DFT results

* amorphous InZnO_x (In/Zn = 1/3), In atom (bonded to 5 O; 3.69 Å from the defect) (the lower in coupling of 2 such) at an O vacancy holding one H (charge -1; as H on metal; the missing O was bonded to 1 In and 3 Zn; nearest metals Zn at 1.5 Å, Zn at 1.7 Å, Zn at 1.8 Å, Zn at 2.6 Å and Zn at 2.9 Å): HSE06 on r2SCAN geometries (remark: such values missed their lab check, which had only other elements; a learned potential made the glass; metals trap two of the electrons, and in HSE06 such forms are almost never as stable as charge +1) ¹¹⁵In quadrupolar coupling constant C_Q -306 MHz
* amorphous InGaZnO4, In atom (bonded to 5 O; 3.46 Å from the defect) at an O vacancy (charge +2; the missing O was bonded to 2 Ga and 1 Zn; nearest metals Ga at 2.3 Å, Zn at 2.4 Å, Ga at 2.4 Å, Ga at 3.1 Å and In at 3.5 Å): r2SCAN (remark: such values missed their lab check, which had only other elements; a learned potential made the glass) ¹¹⁵In quadrupolar coupling constant C_Q 156 MHz, asymmetry η<sub>Q</sub> of the quadrupole coupling tensor 0.09
* amorphous In-Ga-Zn oxide (In:Ga:Zn = 2:1:2), In atom (neighbours O at 2.06, 2.08, 2.13, 2.20 and 2.28 Å; nearest metal Zn at 3.10 Å; 2.53 Å from the defect) at interstitial H (charge +1; as a hydroxyl; nearest metals In at 2.5 Å, Zn at 2.7 Å, In at 2.8 Å, Ga at 2.9 Å and In at 3.1 Å): r2SCAN (remark: such values missed their lab check, which had only other elements; a learned potential made the glass; the sign means little, as η is near 1) ¹¹⁵In quadrupolar coupling constant C_Q 338 MHz, asymmetry η<sub>Q</sub> of the quadrupole coupling tensor 0.98
* a-InGaZnO (In:Ga:Zn = 2:2:1), In atom (bonded to 5 O; to 4 O without the defect; 2.86 Å from the defect) at interstitial H (charge -1; as a hydroxyl; nearest metals Ga at 2.3 Å, Ga at 2.8 Å, In at 2.9 Å, Zn at 2.9 Å and In at 3.3 Å): LAK on r2SCAN geometries (remark: such values missed their lab check, which had only other elements; a learned potential made the glass; metals trap two of the electrons, and in HSE06 such forms are almost never as stable as charge +1; includes a lasting rearrangement of the glass) ¹¹⁵In quadrupolar coupling constant C_Q -212 MHz
* a-InGaZnO (In:Ga:Zn = 5:1:3), In atom (bonded to 6 O at 2.13 to 2.39 Å), quenched sample no. 2, free of defects: HSE06 on r2SCAN geometries (remark: such values missed their lab check, which had only other elements; a learned potential made the glass) ¹¹⁵In quadrupolar coupling constant C_Q -147 MHz
* amorphous In-Ga-Zn oxide (In:Ga:Zn = 3:1:2), In atom (with a share of the trapped electrons; neighbours O at 2.23, 2.25, 2.28 and 2.30 Å; nearest metal Zn at 3.10 Å; 1.66 Å from the defect) at an O vacancy holding one H (charge -1; as H on metal; the missing O was bonded to 3 In and 1 Zn; nearest metals In at 1.7 Å, In at 2.1 Å, In at 2.5 Å, In at 2.7 Å and Zn at 3.7 Å): LAK on r2SCAN geometries (remark: such values missed their lab check, which had only other elements; a learned potential made the glass; it may ionize in a larger cell; metals trap two of the electrons, and in HSE06 such forms are almost never as stable as charge +1; the sign means little, as η is near 1) ¹¹⁵In quadrupolar coupling constant C_Q 87 MHz, asymmetry η<sub>Q</sub> of the quadrupole coupling tensor 0.96
* amorphous InZnO_x (In/Zn = 1/1), In atom (bonded to 6 O; 3.81 Å from the defect) at interstitial H (charge -1; as a hydroxyl; nearest metals Zn at 2.4 Å, Zn at 2.5 Å, In at 2.5 Å, In at 2.6 Å and In at 2.7 Å): LAK on r2SCAN geometries (remark: such values missed their lab check, which had only other elements; a learned potential made the glass; it may ionize in a larger cell; metals trap two of the electrons, and in HSE06 such forms are almost never as stable as charge +1; includes a lasting rearrangement of the glass) ¹¹⁵In quadrupolar coupling constant C_Q 226 MHz
* a-InGaZnO (In:Ga:Zn = 4:1:1), In atom (bonded to 5 O at 2.06 to 2.19 Å) (the lower in coupling of 2 such), quenched sample no. 1, free of defects: r2SCAN (remark: such values missed their lab check, which had only other elements; a learned potential made the glass) ¹¹⁵In quadrupolar coupling constant C_Q -143 MHz, asymmetry η<sub>Q</sub> of the quadrupole coupling tensor 0.69
* a-InGaZnO (In:Ga:Zn = 3:1:1), In atom (bonded to 6 O; to 5 O without the defect; 2.80 Å from the defect) at interstitial H (charge -1; as a hydroxyl; nearest metals In at 2.7 Å, In at 2.8 Å, In at 2.9 Å, In at 3.0 Å and Zn at 3.1 Å): r2SCAN (remark: such values missed their lab check, which had only other elements; a learned potential made the glass; metals trap two of the electrons, and in HSE06 such forms are almost never as stable as charge +1; includes a lasting rearrangement of the glass; the sign means little, as η is near 1) ¹¹⁵In quadrupolar coupling constant C_Q 169 MHz, asymmetry η<sub>Q</sub> of the quadrupole coupling tensor 0.94
* a-InGaZnO (In:Ga:Zn = 4:2:3), In atom (with a share of the trapped electrons; neighbours O at 2.09, 2.21, 2.23, 2.35 and 2.44 Å; nearest metal In at 2.84 Å; 2.16 Å from the defect) at an O vacancy (charge 0; the missing O was bonded to 2 In and 2 Zn; nearest metals In at 1.7 Å, In at 2.2 Å, Zn at 2.2 Å, Zn at 2.6 Å and In at 3.4 Å): LAK on r2SCAN geometries (remark: such values missed their lab check, which had only other elements; a learned potential made the glass) ¹¹⁵In quadrupolar coupling constant C_Q -226 MHz, asymmetry η<sub>Q</sub> of the quadrupole coupling tensor 0.80
* amorphous InZnO_x (In/Zn = 2/1), In atom (bonded to 6 O; 3.69 Å from the defect) at an O vacancy (charge +2; the missing O was bonded to 3 In; nearest metals In at 2.2 Å, In at 2.2 Å, In at 2.8 Å, In at 3.3 Å and In at 3.6 Å): r2SCAN (remark: such values missed their lab check, which had only other elements; a learned potential made the glass; includes a lasting rearrangement of the glass) ¹¹⁵In quadrupolar coupling constant C_Q 233 MHz, asymmetry η<sub>Q</sub> of the quadrupole coupling tensor 0.45
* amorphous In-Ga oxide (In:Ga = 1:1), In atom (bonded to 6 O at 2.05 to 2.39 Å), defect-free, quenched sample 2: HSE06 on r2SCAN geometries (remark: such values missed their lab check, which had only other elements; a learned potential made the glass) ¹¹⁵In quadrupolar coupling constant C_Q -337 MHz
* am-In<sub>2</sub>O<sub>3</sub>, In atom (bonded to 5 O; 3.35 Å from the defect) at an O vacancy (charge 0; the missing O was bonded to 3 In; nearest metals In at 1.7 Å, In at 2.1 Å, In at 2.3 Å, In at 3.3 Å and In at 4.0 Å): r2SCAN (remark: such values missed their lab check, which had only other elements; a learned potential made the glass; the structure isn't a minimum in HSE06; it may ionize in a larger cell) ¹¹⁵In quadrupolar coupling constant C_Q 191 MHz, asymmetry η<sub>Q</sub> of the quadrupole coupling tensor 0.82
* amorphous In-Ga-Zn oxide (In:Ga:Zn = 5:1:6), In atom (bonded to 6 O; 2.64 Å from the defect) at interstitial H (charge +1; as a hydroxyl; nearest metals In at 2.6 Å, In at 2.6 Å, In at 2.7 Å, In at 2.8 Å and Zn at 3.5 Å): r2SCAN (remark: such values missed their lab check, which had only other elements; a learned potential made the glass; includes a lasting rearrangement of the glass) ¹¹⁵In quadrupolar coupling constant C_Q -218 MHz, asymmetry η<sub>Q</sub> of the quadrupole coupling tensor 0.57
* amorphous InGaO_x (In/Ga = 2/1), In atom (bonded to 6 O; to 5 O without the defect; 3.30 Å from the defect) at interstitial H (charge -1; as H on metal; nearest metals In at 1.9 Å, In at 1.9 Å, In at 2.8 Å, In at 3.0 Å and In at 3.3 Å): r2SCAN (remark: such values missed their lab check, which had only other elements; a learned potential made the glass; usually not the lowest form at this charge; includes a lasting rearrangement of the glass) ¹¹⁵In quadrupolar coupling constant C_Q -176 MHz, asymmetry η<sub>Q</sub> of the quadrupole coupling tensor 0.68
* a-InGaZnO (In:Ga:Zn = 2:1:1), In atom (bonded to 6 O; to 7 O without the defect; 3.62 Å from the defect) at an O vacancy (charge +2; the missing O was bonded to 3 In and 1 Zn; nearest metals In at 2.2 Å, In at 2.2 Å, In at 2.4 Å, Zn at 2.9 Å and In at 3.6 Å): LAK on r2SCAN geometries (remark: such values missed their lab check, which had only other elements; a learned potential made the glass; includes a lasting rearrangement of the glass; the sign means little, as η is near 1) ¹¹⁵In quadrupolar coupling constant C_Q 177 MHz